{"compound": "La5AsTe4", "space_group": "I4/mmm", "method": "r2SCAN+rVV10", "5d orbital population per La atom (occupied states)": 2.1, "4f orbital population per La atom (occupied states)": 0.2, "lanthanum 4f band centre (filled states only, Fermi level at zero) [eV]": -2.07, "4s orbital population per As atom (occupied states)": 1.5, "arsenic 4s band centre (filled states only, Fermi level at zero) [eV]": -10.54, "4p orbital population per As atom (occupied states)": 3.8}